Computed values

formula & space group & functional & remark & result \\
\hline
orthorhombic Ba$_2$Ga$_6$O$_{11}$ & Pnnm & DFT (r2SCAN) & - & mass density 5.59 g cm⁻³; formation energy with respect to competing phases -1 meV per atom; cohesive energy per atom 5.12 eV atom⁻¹ \\
rhombohedral HgGa$_4$Sb$_4$Te & R3m & DD-RSH-CAM & - & calculated E$_g$ (DD-RSH-CAM) 0.69 eV \\
orthorhombic Ca$_6$Pd$_5$ & Immm & DFT (r2SCAN) & - & rigidity modulus 22 GPa; E 57 GPa \\
hexagonal IrAl$_3$ & P6$_3$/mmc & DFT (r2SCAN) & - & rms group velocity of electrons at the Fermi energy 5.52 10⁵ m/s; Drude plasma frequency for E ∥ a 3.36 eV; intraband plasma frequency for b-axis polarisation 3.36 eV; plasma energy along the c direction 3.60 eV \\
monoclinic GeNb$_2$O$_6$ & C2/c & hybrid DFT (HSE06) & - & calculated minimum direct band gap 2.95 eV; mass density 5.18 g cm⁻³; formation energy with respect to competing phases 38 meV per atom \\
(112)-oriented tetragonal pentatungsten trisilicide surface & - & r²SCAN+rVV10 & - & E$_{surf}$ 2.78 J/m² \\
monoclinic TbTiO$_3$Br & C2/m & hybrid DFT (HSE06) & 4f levels left out & calculated band gap E$_g$ 4.40 eV \\
HgZnSn2Sb4 & I-4 & r²SCAN+rVV10 & - & relative area of the {001} form in the equilibrium morphology 1.3 % \\